Computed values

Compound & Space group & System & Functional & Remark & Highest phonon wavenumber at q = 0 (without LO–TO splitting) [1/cm] \\
\hline
ordered Nb$_{0.75}$Ta$_{0.25}$Ti & P4/mmm, tetragonal & - & PBEsol & without LO-TO splitting & 218 \\
antiperovskite Cu$_{4}$N & - & - & LDA & without LO-TO splitting & 667 \\
C$_{18}$Br$_{6}$ & Fdd2, orthorhombic & pressurized to 3 GPa & HSE06+D3(BJ) & without LO-TO splitting & 2293 \\
SrFeSb$_{2}$O$_{6}$ & R3, rhombohedral & - & PBEsol & without LO-TO splitting & 593 \\